Simulation summary

With r2SCAN, we obtain for the In(Si) defect in RhSi in Pnma an In Bader charge of 0.69 e, a local magnetic moment on In of 0 μ_B, a relaxation volume of 9.1 Å³, a minimum In-Rh distance of 2.58 Å and a minimum In-Si distance of 2.75 Å. Calculations on In substituting for Ta in amorphous Ta39Al14N47 (site-averaged) with r2SCAN (remark: a learned potential made the glass) yield a q_Bader(In) of 0.71 e, a volume enclosed by the zero-flux surfaces around In of 16.6 Å³, a magnetic moment of In of 0 μ_B and a distance between In and the closest atom of 2.27 Å. With r²SCAN on r²SCAN+rVV10 geometries, we obtain for an In atom (bonded to 3 Cl, and to O of the surface) of intact adsorbed InCl3 on silicon (100) surface (2×1) whose dimers each carry one hydrogen atom and one OH group, with all the groups on the same side of the row (surface concentration Γ = 0.85 nm⁻²) (remark: the surface is metastable, as it has a lower form) a net Bader charge of the indium atom in the ground state of 1.68 e.